Calculated properties

PBEsol gives NaFeSe2 (No. 119) (remark: not the ground state) a bulk modulus B of 32 GPa. HSE06 gives Cd3SSe2 (P3m1) a calculated min. direct gap of 1.602 eV.